DFT results

(110) face of bare copper, ordered monolayer of the amine C10H6F17N (R-NH2 → RNH2*, R = 1H,1H,2H,2H-perfluorodecyl), 2.79 molecules/nm², 1 per cell; BEEF-vdW on rev-vdW-DF2 geometries (remark: this kind of calculation missed its lab check; such changes were mostly too negative; a thicker slab binds a little more weakly); work-function modification Δϕ due to the coating: -0.94 eV